Simulation summary

According to harmonic transition-state theory on rev-vdW-DF2, the reaction MoOCl4* + SiH3* → MoOCl3* + SiH3Cl* on Si-terminated tetragonal MoSi2(112) (remark: this method missed its lab check on barriers; the path may rise further; only an estimate, as no saddle converged) has a common logarithm of the rate constant of the back reaction in s⁻¹ per site, at 300 °C and unit coverages of 5.6.
At the harmonic transition-state theory on rev-vdW-DF2 level, the reaction Ti(CH3C(CH3)O)* → Ti* + CH3C(CH3)O* on Si-terminated C49-TiSi2(021) (axes a < c < b) (remark: this method missed its lab check on barriers; the surface itself rearranges; the saddle has no imaginary mode on a rigid slab) shows a common logarithm of the rate constant of the back reaction in s⁻¹ per site, at 300 °C and unit coverages of 7.4.
At the harmonic transition-state theory on RPBE//rev-vdW-DF2 level, the reaction RuH(PF2)2(PF3)2* → RuH(PF2)2(PF3)* + PF3* on Ru(0001) (remark: the barrier may be far too high, as the path may not begin at the reactant's lowest pose; the path may not begin at the reactant's pose) shows a common logarithm of the rate constant of the back reaction in s⁻¹ per site, at 300 °C and unit coverages of 0.8.
According to harmonic transition-state theory on RPBE//rev-vdW-DF2, the reaction Mo(CH3)I3* + H* → MoI3* + CH4* on Mo(110) (remark: a bond is so stretched that an adsorbate may be little more than its pieces; the path may rise further; only an estimate, as no saddle converged) has a common logarithm of the rate constant of the back reaction in s⁻¹ per site, at 300 °C and unit coverages of 2.2.